DFT results

compound	case	method	ωE (stiffest axis, all other atoms clamped) [cm-1]	single-atom vibrational frequency along the axis of intermediate stiffness with all other atoms frozen [cm-1]	ν̃_E (softest axis, all other atoms fixed) [cm-1]
α-Al2O3	aluminum-site beryllium, charge +1, C1 but nearly C3 symmetry, atom: the defect's Be, with 3 O as neighbours	r²SCAN	790	762	399